Simulation summary

Sn2GeSiO8 (C2/m, no. 12), Sb(Sn) center, sublattice concentration 1/6 by MACE-MPA-0 (machine-learned potential) → substitutional energy 0.98 eV
Ga2RuLi (Fm-3m, no. 225), Zn(Li) center, sublattice concentration 1/8 by LDA (remark: doubtful: it includes the strain energy of another functional's geometry) → substitutional energy 1.29 eV
MoReS2Te2 (Imm2), Se substituting for Te (next to 2 Mo and 1 Re), 1 in 8 by PET-OMAD-S (machine-learned potential) → substitutional energy -0.19 eV
SiC (Cm), Sb substituting for Si (site 3 of 4), 1 in 16 by MACE-MPA-0 (machine-learned potential) → substitutional energy 2.56 eV
PbNi4CaSi2 (P-6m2, no. 187), Cu(Ni) center (7-fold site), sublattice concentration 1/16 by PBEsol → substitutional energy 0.57 eV
Mg4P2Se (P4/mmm), Sb substituting for Se, 1 in 4 by PBEsol (remark: doubtful: it includes the strain energy of another functional's geometry) → substitutional energy 3.00 eV
rock-salt PbTe (Fm-3m, no. 225), Se(Te) center, sublattice concentration 1/16 by SCAN (remark: doubtful: it includes the strain energy of another functional's geometry) → substitutional energy -0.26 eV
TiPBr (P3m1, no. 156), Ge(P) center, sublattice concentration 1/9 by rVV10 → substitutional energy 1.87 eV
Ga3PAs2 (Imm2), Se substituting for P, 1 in 5 by LDA (remark: doubtful) → substitutional energy 0.57 eV
SnMg2PCl3 (P4/mmm, no. 123), Si(P) center, sublattice concentration 1/4 by LDA → substitutional energy 0.91 eV
Ge5Si9 (R3m, no. 160), As(Ge) center (site 1 of 5), sublattice concentration 1/15 by PET-OMAD-S (machine-learned potential) → substitutional energy 0.43 eV
MoHfC (P31m, no. 157), Si(C) center (site 1 of 2), sublattice concentration 1/9 by PET-OMat-S (machine-learned potential) → substitutional energy 1.62 eV
Sn3Se2Te (P-3m1), Bi substituting for Te, 1 in 4 by PBEsol → substitutional energy 1.01 eV
GeSb2Se2Te2, Bi(Te) center (site 1 of 2) in a sheet, sublattice concentration 1/8 by SevenNet-0 (machine-learned potential) (remark: doubtful: it includes the strain energy of another functional's geometry) → substitutional energy 0.62 eV
AlGaInAs3 (P3m1, no. 156), Sn(In) center, sublattice concentration 1/4 by SCAN (remark: doubtful: it includes the strain energy of another functional's geometry) → substitutional energy 1.17 eV
Hf2TiC3 (P-3m1), B substituting for C (next to 3 Hf and 3 Ti), 1 in 12 by PBE → substitutional energy 1.11 eV
MgPd6Au (P4/mmm), Ag substituting for Pd (next to 4 Au and 8 Pd), 1 in 24 by PBE (remark: doubtful: it includes the strain energy of another functional's geometry) → substitutional energy 0.05 eV
ordered Si0.5Ge0.5 (Imm2, no. 44), As(Ge) center, doped at 1 in 16, biaxially strained by +1.2% in the (110) plane by PBEsol → substitutional energy 0.57 eV
TaRuSb (F-43m), W substituting for Ta, 1 in 8 by PBE (remark: doubtful: it includes the strain energy of another functional's geometry) → substitutional energy 1.90 eV
ScBiSb2Se3Te3, Sn substituting for Sb (next to 2 Se and 4 Te) in a sheet, 1 in 4 by PBE (remark: doubtful) → substitutional energy -0.04 eV
β-Si3N4 (P63/m), Ce substituting for Si, 1 in 12 by PBE (remark: doubtful) → substitutional energy 2.83 eV
CdMg2PAs (P3m1, no. 156), Al(Cd) center, sublattice concentration 1/6 by PBE → substitutional energy -0.21 eV
H4MgZnO4 (C2/m, no. 12), Sb(Mg) center, sublattice concentration 1/4 by PBE+D3(BJ) → substitutional energy 6.87 eV
wurtzite ZnS, Br(S) center, sublattice concentration 1/18 by PET-MAD-S 1.6 (machine-learned potential) → substitutional energy 0.93 eV
BeZrSi (P6_3/mmc, no. 194), In(Si) center, sublattice concentration 1/8 by WC → substitutional energy 2.11 eV
NbP (Imm2), Sn substituting for P (site 1 of 2), under -3% of biaxial strain in the (100) plane, 1 in 18 by PET-OMAD-S (machine-learned potential) → substitutional energy 3.44 eV
ordered Ge0.5Si4.5C (Pm, no. 6), Ga(Si) center (site 3 of 9), sublattice concentration 1/18 by PBEsol → substitutional energy -0.18 eV
CaMg2Bi2 (P-3m1), Sn substituting for Bi, 1 in 12 by PET-OMat-S (machine-learned potential) → substitutional energy 0.56 eV
V2Zr (I4_1/amd, no. 141), Ti(Zr) center, doped at 1 in 8, biaxially strained by -1.2% in the (001) plane by BLYP (remark: doubtful: it includes the strain energy of another functional's geometry) → substitutional energy 0.02 eV
GeSi2N4 (Cc), Bi substituting for Ge, 1 in 4 by PBEsol → substitutional energy 4.71 eV
ilmenite zinc metastannate, substitutional B impurity at the Zn site, 1 out of 8 by MACE-MPA-0 (machine-learned potential) → substitutional energy -0.13 eV
GaCr3 (Pm-3n, no. 223), Ge(Ga) center, sublattice concentration 1/8 by PBE (remark: doubtful: it includes the strain energy of another functional's geometry) → substitutional energy -0.41 eV